Simulation summary

Task: estimate the HSE06 on r2SCAN geometries result for an In atom (bonded to 6 O; to 5 O without the defect; 2.56 Å from the defect) at interstitial H (charge -1; as a hydroxyl; nearest metals Ga at 2.5 Å, In at 2.6 Å, Zn at 2.8 Å, Zn at 2.9 Å and In at 3.1 Å) in amorphous form of InGaZnO4 (remark: such values missed their lab check, which had only other elements; a learned potential made the glass; it may ionize in a larger cell; metals trap two of the electrons, and in HSE06 such forms are almost never as stable as charge +1; the sign means little, as η is near 1).
Answer: ¹¹⁵In quadrupole coupling C_Q (eQV_zz/h) -74 MHz